Computed values

According to r2SCAN ΔSCF, a Zr atom (bonded to 6 O at 2.08 to 2.40 Å and 1 F at 2.15 Å; bonded to the added F; 2.8 Å into the orthorhombic Hf0.5Zr0.5O2 from the electrode's outer plane that the polarization points towards) at F on O's site (1.1 Å outside the electrode's outer plane that the polarization points towards) in a stack of TiN(111)/Hf₀.₅Zr₀.₅O₂/TiN(111) heterostructure with an orthorhombic Hf₀.₅Zr₀.₅O₂ layer (remark: atoms' shifts narrowly missed their lab check; one small model of the interface; includes a wider rearrangement of the stack; atoms move off their sites; the stack's own moments are left out; a final state screened by an electron from the metal, up to 1 eV under the poorly screened one; the oxide's binding energies are probably too high) has a Zr 3d binding-energy shift from gaseous ZrF₄ (Fermi-level reference for the solid, vacuum-level reference for the gas) of -9.28 eV.